When a Zn atom (bonded to 4 O; 2.54 Å from the defect) at interstitial H (charge -1; as a hydroxyl; nearest metals Zn at 2.5 Å, Zn at 2.8 Å, In at 2.8 Å, In at 2.8 Å and Zn at 2.8 Å) in In-Ga-Zn oxide (amorphous, 5:1:3 metal atomic ratio) is calculated with r²SCAN (remark: not checked against measurements; a learned potential made the glass; it may ionize in a larger cell; metals trap two of the electrons, and in HSE06 such forms are almost never as stable as charge +1; includes a lasting rearrangement of the glass; without the cell's charged background, about 0.2 eV higher per unit of positive charge; with the core hole its sign may differ), the initial-state Zn 1s core-level binding energy shift relative to the Zn average in the defect-free film is 0.26 eV and the ΔEB(Zn 1s, initial state) with respect to the same site in the defect-free cell is 0.08 eV.

We ran r²SCAN on a Zn atom (bonded to 4 O; 3.80 Å from the defect) at an O vacancy holding one H (charge -1; as H on metal; the missing O was bonded to 3 In; nearest metals In at 2.1 Å, In at 2.6 Å, In at 2.6 Å, Ga at 2.6 Å and Ga at 3.1 Å) in In-Ga-Zn oxide (amorphous, 2:1:3 metal atomic ratio) (remark: not checked against measurements; a learned potential made the glass; the structure isn't a minimum in HSE06; it may ionize in a larger cell; metals trap two of the electrons, and in HSE06 such forms are almost never as stable as charge +1; without the cell's charged background, about 0.2 eV higher per unit of positive charge; with the core hole its sign may differ) and found that its initial-state Zn 1s core-level binding energy shift relative to the Zn average in the defect-free film is -0.03 eV and its ΔEB(Zn 1s, initial state) with respect to the same site in the defect-free cell is -0.04 eV.

When a Zn atom (neighbours O at 1.91, 1.92, 2.11 and 2.11 Å; nearest metal Ga at 2.77 Å) in amorphous Ga-Zn oxide (Ga:Zn = 1:1) (defect-free, quenched sample 4) is calculated with r²SCAN (remark: not checked against measurements; a learned potential made the glass), the initial-state Zn 1s core-level binding energy shift relative to the Zn average in the defect-free film is 1.06 eV.

We ran r²SCAN on a Zn atom (bonded to 4 O; 3.32 Å from the defect) at an O vacancy holding one H (charge +1; as H on metal; the missing O was bonded to 3 In and 1 Zn; nearest metals In at 2.1 Å, In at 2.2 Å, In at 2.6 Å, Zn at 3.3 Å and In at 3.4 Å) in amorphous InZnO_x (In/Zn = 5/1) (remark: not checked against measurements; a learned potential made the glass; without the cell's charged background, about 0.2 eV higher per unit of positive charge; with the core hole its sign may differ) and found that its initial-state Zn 1s core-level binding energy shift relative to the Zn average in the defect-free film is 0.26 eV and its ΔEB(Zn 1s, initial state) with respect to the same site in the defect-free cell is 0.21 eV.

We ran r²SCAN on a Zn atom (bonded to 4 O; 3.34 Å from the defect) at an O vacancy holding one H (charge -1; as H on metal; the missing O was bonded to 1 Ga and 2 Zn; nearest metals Zn at 1.2 Å, Zn at 1.8 Å, Ga at 1.9 Å, Zn at 3.3 Å and Ga at 3.8 Å) in low-density a-InGaZnO4 (ρ = 5.53 g/cm³) (remark: not checked against measurements; a learned potential made the glass; it may ionize in a larger cell; metals trap two of the electrons, and in HSE06 such forms are almost never as stable as charge +1; without the cell's charged background, about 0.2 eV higher per unit of positive charge; with the core hole its sign may differ) and found that its initial-state Zn 1s core-level binding energy shift relative to the Zn average in the defect-free film is -0.19 eV and its ΔEB(Zn 1s, initial state) with respect to the same site in the defect-free cell is 0.21 eV.

We ran r²SCAN on a Zn atom (neighbours O at 1.95, 2.00 and 2.00 Å; H at 1.68 Å; nearest metal In at 3.03 Å; 1.68 Å from the defect) at an O vacancy holding two H (charge 0; as two H on metals; the missing O was bonded to 2 In and 2 Zn; nearest metals Zn at 1.8 Å, In at 2.2 Å, In at 2.4 Å, Zn at 2.6 Å and Ga at 3.3 Å) in In-Ga-Zn oxide (amorphous, 1:1:2 metal atomic ratio) (remark: not checked against measurements; a learned potential made the glass; with the core hole its sign may differ) and found that its initial-state Zn 1s core-level binding energy shift relative to the Zn average in the defect-free film is 0.66 eV and its ΔEB(Zn 1s, initial state) with respect to the same site in the defect-free cell is 0.53 eV.

We ran r²SCAN on a Zn atom (bonded to 5 O; to 4 O without the defect; 2.51 Å from the defect) at interstitial H (charge -1; as a hydroxyl; nearest metals Zn at 2.5 Å, Zn at 2.7 Å, In at 2.8 Å, In at 2.8 Å and In at 3.0 Å) in amorphous InZnO_x (In/Zn = 1/1) (remark: not checked against measurements; a learned potential made the glass; it may ionize in a larger cell; metals trap two of the electrons, and in HSE06 such forms are almost never as stable as charge +1; without the cell's charged background, about 0.2 eV higher per unit of positive charge; with the core hole its sign may differ) and found that its initial-state Zn 1s core-level binding energy shift relative to the Zn average in the defect-free film is -0.02 eV and its ΔEB(Zn 1s, initial state) with respect to the same site in the defect-free cell is -0.42 eV.

We ran r²SCAN on a Zn atom (bonded to 4 O and 1 H; to 4 O without the defect; 1.86 Å from the defect) at interstitial H (charge -1; as H on metal; nearest metals Ga at 1.7 Å, Zn at 1.9 Å, Zn at 2.6 Å, Ga at 3.1 Å and Ga at 3.3 Å) in In-Ga-Zn oxide (amorphous, 1:4:1 metal atomic ratio) (remark: not checked against measurements; a learned potential made the glass; usually not the lowest form at this charge; without the cell's charged background, about 0.2 eV higher per unit of positive charge; with the core hole its sign may differ) and found that its initial-state Zn 1s core-level binding energy shift relative to the Zn average in the defect-free film is 0.05 eV and its ΔEB(Zn 1s, initial state) with respect to the same site in the defect-free cell is -0.08 eV.

When a Zn atom (bonded to 4 O; 2.40 Å from the defect) at interstitial H (charge -1; as a hydroxyl; nearest metals Zn at 2.4 Å, Zn at 2.4 Å, In at 2.6 Å, Zn at 2.7 Å and In at 2.9 Å) in amorphous In-Zn oxide (In:Zn = 1:5) is calculated with r²SCAN (remark: not checked against measurements; a learned potential made the glass; it may ionize in a larger cell; metals trap two of the electrons, and in HSE06 such forms are almost never as stable as charge +1; without the cell's charged background, about 0.2 eV higher per unit of positive charge; with the core hole its sign may differ), the initial-state Zn 1s core-level binding energy shift relative to the Zn average in the defect-free film is 0.12 eV and the ΔEB(Zn 1s, initial state) with respect to the same site in the defect-free cell is 0.25 eV.

We ran r²SCAN on a Zn atom (bonded to 4 O; 2.66 Å from the defect) at an O vacancy (charge +2; the missing O was bonded to 1 In, 1 Ga and 1 Zn; nearest metals Zn at 2.7 Å, Zn at 2.7 Å, Ga at 2.8 Å, In at 3.1 Å and Ga at 3.6 Å) in amorphous In-Ga-Zn oxide (In:Ga:Zn = 2:1:2) (remark: not checked against measurements; a learned potential made the glass; includes a lasting rearrangement of the glass; without the cell's charged background, about 0.2 eV higher per unit of positive charge; with the core hole its sign may differ) and found that its initial-state Zn 1s core-level binding energy shift relative to the Zn average in the defect-free film is 0.43 eV and its ΔEB(Zn 1s, initial state) with respect to the same site in the defect-free cell is 0.36 eV.

When a Zn atom (bonded to 5 O; 3.92 Å from the defect) at an O vacancy with one H 2.1 Å away (charge -1; as H on metal; the missing O was bonded to 1 In and 3 Zn; the metals nearest to the vacant site are Zn at 1.6 Å, Zn at 1.9 Å, In at 2.0 Å, Zn at 2.7 Å and Zn at 3.3 Å) in In-Ga-Zn oxide (amorphous, 3:1:1 metal atomic ratio) is calculated with r²SCAN (remark: not checked against measurements; a learned potential made the glass; it may ionize in a larger cell; metals trap two of the electrons, and in HSE06 such forms are almost never as stable as charge +1; without the cell's charged background, about 0.2 eV higher per unit of positive charge; with the core hole its sign may differ), the initial-state Zn 1s core-level binding energy shift relative to the Zn average in the defect-free film is -0.22 eV and the ΔEB(Zn 1s, initial state) with respect to the same site in the defect-free cell is 0.04 eV.

When a Zn atom (bonded to 4 O; 3.73 Å from the defect) at an O vacancy (charge 0; the missing O was bonded to 4 Zn; nearest metals Zn at 1.6 Å, Zn at 1.7 Å, Zn at 1.7 Å, Zn at 2.0 Å and Zn at 3.1 Å) in amorphous GaZnO_x (Ga/Zn = 1/5) is calculated with r²SCAN (remark: not checked against measurements; a learned potential made the glass; with the core hole its sign may differ), the initial-state Zn 1s core-level binding energy shift relative to the Zn average in the defect-free film is 0.06 eV and the ΔEB(Zn 1s, initial state) with respect to the same site in the defect-free cell is 0.03 eV.